Calculated properties

CuBe2AlTe4 [I-4] by r2SCAN => net magnetic moment 0.00 μB per atom
BiCu2O4 [C2/c] by r2SCAN+U => formation energy -0.96 eV per atom